GeSi6C [P3m1], (0001) plane strained biaxially by +1% | HSE06 (remark: without LO-TO splitting) | top optical phonon 658 cm-1
Ta2V5 [I4/mmm] | rMS-RPBEl | volume 14.7 Å³/atom